Calculated properties

Q: What does r2SCAN meta-GGA give for an O atom (bonded to 1 In, 1 Ga and 1 Zn; 2.50 Å from the defect) at an O vacancy holding two H (charge +2; as one H on metal and a hydroxyl; the missing O was bonded to 1 In and 2 Ga; nearest metals Ga at 1.7 Å, In at 2.2 Å, Ga at 2.5 Å, Zn at 3.0 Å and Ga at 3.5 Å) in low-density amorphous InGaZnO4 (5.53 g/cm³) (remark: not checked against measurements; a learned potential made the glass; without the cell's charged background, about 0.2 eV higher per unit of positive charge; with the core hole its sign may differ)?
A: The ΔE_B(O 1s, initial state) with respect to the pristine-film O average is 0.27 eV and the ΔE_B(O 1s, initial state) with respect to the same site in the defect-free cell is 0.76 eV.